Formula  Functional  Remark  Result
the reaction CH3CH* → CH3C* + H* on Mo(110)  harmonic transition-state theory on RPBE//rev-vdW-DF2  -  log10 kf(200 °C) in s⁻¹ 13.0; log10 kf(300 °C) in s⁻¹ 13.1; log10 kf(400 °C) in s⁻¹ 13.1; log10(k_rev/s⁻¹) at 300 °C, per site at unit coverages 4.2
CH2CCH* + O* → CHCCH* + OH* on Ru(10-11)  harmonic transition-state theory on optB88-vdW//rev-vdW-DF2  the same calculation in rev-vdW-DF2 missed its lab check on barriers  log10 of the forward rate constant in site⁻¹ s⁻¹ at 200 °C and unit coverages -1.6; log10 of the forward rate constant in site⁻¹ s⁻¹ at 300 °C and unit coverages 1.0; log10 of the forward rate constant in site⁻¹ s⁻¹ at 400 °C and unit coverages 2.8; log10(k_rev/s⁻¹) at 300 °C, per site at unit coverages 2.3